DFT results

amorphous In-Ga mixed oxide with a molar In-to-Ga ratio of 1:1, O atom (neighbours In at 2.14 Å (which has 5 O), In at 2.19 Å (6 O), In at 2.23 Å (6 O), In at 2.26 Å (6 O); 2.36 Å from the defect) at an O vacancy (charge +2; the missing O was bonded to 2 In and 1 Ga; nearest metals In at 2.1 Å, Ga at 2.5 Å, In at 2.6 Å, In at 3.2 Å and In at 3.3 Å), broadening of 1 eV, energy axis shifted so the ZnO peak matches experiment
functional: r2SCAN with half a core hole
remark: such values missed their lab check; a learned potential made the glass; includes a lasting rearrangement of the glass
onset of the O K-edge absorption (where the cross-section reaches 0.25 Mb): 531.34 eV
centroid of the O K-edge absorption (over 528 to 548 eV): 538.25 eV
peak energy of the O K-edge absorption (1st of 3 peaks): 533.7 eV
peak energy of the O K-edge absorption (2nd of 3 peaks): 537.8 eV
peak energy of the O K-edge absorption (3rd of 3 peaks): 541.6 eV